Calculated properties

Ge$_2$O$_6$Si (C2)
functional: r2SCAN+rVV10
calculated energy gap: 4.80 eV

Li$_5$Ni$_3$O$_8$ (Cm)
functional: r2SCANh
total magnetic moment per atom: 0.00 μB/atom

CuGe$_3$Li$_2$Y$_3$ (R3m)
functional: DFT (r2SCAN)
E$_f$: -0.70 eV per atom

Ag$_3$O$_8$Pd$_3$ (R$\bar{3}$m)
functional: DFT (r2SCAN)
E$_f$: -0.17 eV per atom

Be$_3$Mn$_2$O$_5$ (Cmc2$_1$)
functional: r2SCAN+U+rVV10
ρ: 4.10 g/cm3
signed distance to the hull of all other phases (positive above): 80 meV/atom

FeB-type SiZr
functional: the RPA on formation and cohesion (on PBEsol's orbitals)
remark: from hcp Zr
ACFDT-RPA formation energy: -0.95 eV per atom
experiment: formation enthalpy -37 kcal/mol (FeB type, 298 K)

Br$_2$OV (C2/c)
functional: r2SCAN+U+rVV10
largest local moment: 0.77 Bohr magnetons
volume magnetization μ$_{0M}$: 0.12 T
energy advantage of parallel spin alignment over the best alternative arrangement: 1 meV per magnetic atom

SrCrAcO4 (I4mm)
functional: r2SCAN+U
E$_f$: -3.16 eV per atom